DFT results

According to HSE06-D3(BJ)//r2SCAN+rVV10 with a ωB97M-V cluster correction, the etch step (*O)SiF3 + ClF3(g) → *OClF2 + SiF4(g) (ClF3 breaking the last Si-O back bond; once the site has reacted with 1 HF) on α-quartz SiO2(0001) with 9.7 F per nm² (1.44 nm² cell) (remark: r2SCAN+rVV10 missed its lab check on barriers; a higher saddle may lie on the way; a lower path may exist; the saddle covers only a later part of the step; the saddle covers only part of the step) has a reverse barrier (from the adsorbed products) of 1.76 eV.